HSE06 run on Pb4SSe2Te in No. 74, Imma order with 46% unlike pairs finished: ΔE relative to the P2/m configuration = -0.015 meV atom⁻¹
PBE0 run on MgPbSn2Te4 in No. 74, Imma order with 46% unlike pairs (remark: doubtful: it includes the strain energy of another functional's geometry) finished: ΔE relative to the P2/m configuration = -0.032 meV atom⁻¹
WC run on Li2YScTe4 in Imma (remark: doubtful: it includes the strain energy of another functional's geometry) finished: ΔE relative to the P2/m configuration = -0.330 meV atom⁻¹
WC run on HfZrTiN3 in No. 11 (remark: doubtful: it includes the strain energy of another functional's geometry) finished: ΔE relative to the P2/m configuration = -2.372 meV atom⁻¹